DFT results

According to r2SCAN+rVV10, a sheet of WSeTe (under an in-plane biaxial strain of -1.2%) has an electron affinity of 3.46 eV. According to PBE, Ruddlesden-Popper Sr2HfO4 (at p = 4 GPa) has a calculated band gap of 3.81 eV. According to PET-OMAD-S (machine-learned potential), ordered Ge0.75Sn0.25 [P-4m2, No. 115] has a bulk modulus of 54 GPa. At the PBE level, CdZnW2O8 [P2] (+1.6% biaxial strain in the (100) plane) (remark: doubtful) shows a mean electron mass of 1.70 electron masses. At the SevenNet-l3i5 (machine-learned potential) level, ThCr2B6 [Immm, No. 71] shows an energy of formation of -0.63 eV per atom. According to PBE, CuGaAsCl [I212121, No. 24] (biaxially strained by -1.6% in the (100) plane) has a lattice constant a of 5.887 Å, a lattice constant b of 5.863 Å, a lattice constant c of 10.58 Å, a density of 4.430 g/cm³, a mean distance to the nearest neighbour of 2.408 Å and a shortest distance from Ga to its first shell of neighbours of 2.408 Å. At the PBEsol level, ordered Cd0.125Zn0.875S0.75Te0.25 [P3m1, No. 156] shows an energy of formation of -0.63 eV per atom. At the PBE level, YCo4C4 [P42/nmc, No. 137] shows a volume of 9.2 Å³ per atom. At the r2SCAN level, Li2BiNbO6 [Fm-3m] (on the lattice of Li2TaNbO6) shows a mean electron mass of 0.29 electron masses. At the PBEsol level, Tl2MnGeTe4 [I-42m, No. 121] shows a largest spin moment on one atom of 3.945 μB. According to PBEsol, Ruddlesden-Popper Sr2ZrO4 [I4/mmm] (at 4 GPa) has a calculated band gap of 3.20 eV. At the PBE level, ordered Zr0.5Ti0.5O2 [P21/m, No. 11] (biaxially strained by -1.5% in the (100) plane) shows an energy relative to the unstrained cell of 5.275 meV/atom and a mean in-plane stress, positive in tension of -5.059 GPa. At the MACE-MPA-0+D3(BJ) (machine-learned potential) level, Al2CS [R3m, No. 160] (biaxially strained by -3% in the (0001) plane) shows a volume of 14.4 Å³ per atom. At the GFN1-xTB (tight binding) level, a sheet of WS2 shows a mean electron mass of 0.39 electron masses. At the PBEsol level, RhCo [R-3m, No. 166] (remark: doubtful: it includes the strain energy of another functional's geometry) shows an energy of formation of 0.11 eV per atom. At the PBE+D3(BJ) level, ordered Mg0.25Cd0.5Zn0.25Se [Amm2, No. 38] shows a hole mass (harmonic mean over directions) of 0.253 m_e.